Simulation summary

a free-standing (110)-cut membrane of rutile-structured TiO2 (P42/mnm) comprising 6 cationic layers (2×1 cell, bare, doped with 2 Dy for Ti and 1 O vacancy per 38 Å² cell, dopants in the outermost cation layer) was studied in r2SCAN on r2SCAN+rVV10 geometries (remark: not checked against measurements; includes a lasting rearrangement of the host), where its solution energy (taking up bixbyite Dy2O3 and giving off rutile TiO2) equals 0.380 eV per Dy and its doping-induced shift of the dopant-side vacuum level relative to the far-side vacuum level equals -0.51 eV.
a slab model of the monoclinic HfO2 (-111) surface (P21/c, free-standing, 6 cation layers) (bare, doped with 2 Dy for Hf and 1 O vacancy per 44 Å² cell, dopants in the second cation layer) was studied in PBEsol on r2SCAN+rVV10 geometries (remark: not checked against measurements; includes a move of the O vacancy to the surface), where its dopant solution energy per Dy atom, bixbyite Dy2O3 consumed and monoclinic HfO2 released equals 0.259 eV per Dy and its doping-induced shift of the dopant-side vacuum level relative to the far-side vacuum level equals -0.38 eV.
Within one-shot HSE06 on r2SCAN+rVV10 orbitals and geometries, a freestanding (001)-oriented ZrO2 thin film 6 cation layers thick, cut from the ferroelectric orthorhombic Pca2_1 phase (polar axis c, 1×2 cell, with 2 × (OH⁻ added on the positive face and H⁺ added on the negative face), doped with 2 Dy for Zr and 1 O vacancy per 53 Å² cell, dopants in the outermost cation layer at the polarization's negative face) (remark: not checked against measurements) is found to have a dopant solution energy per Dy atom, bixbyite Dy2O3 consumed and monoclinic ZrO2 released of -0.343 eV per Dy.